Simulation summary

We ran HSE06 + spin-orbit coupling on the ZnxCd1−xSe (x = 0.1875)/AlP1−xSbx (x = 0.75) heterojunction, (110) orientation, at the in-plane lattice constant of GaSb and found that its Ev(Zn0.1875Cd0.8125Se) - Ev(AlP0.25Sb0.75) is -1.105 eV, its theoretical energy gap of Zn0.1875Cd0.8125Se is 1.403 eV and its theoretical energy gap of AlP0.25Sb0.75 is 1.313 eV.